Calculated properties

Mo-substitutional Hf in freestanding ML 2H-MoSe2 was studied in DFT-HSE06 (remark: the spin is unsure; such sites, shapes and spins missed their lab check), where its net spin moment (charge +1) equals 3 μB and its net spin moment (charge 0) equals 2 μB.
O_i point defect near the interface of a-HfO2 on a-InGaZnO4 (0.5 Å into the amorphous HfO2 from interface 1, bonded to 1 O + 1 Zn at charge +2, bonded to 1 Hf + 1 In + 1 Zn at charge -2) was studied in DFT-HSE06 (remark: one site in one model), where its net spin moment (charge state 0) equals 0.00 μB, its length of the O atom's shortest bond, to O (charge state 0) equals 1.455 Å and its intrinsic atomic orbital (IAO) charge of the O atom (charge state 0) equals -0.54 e.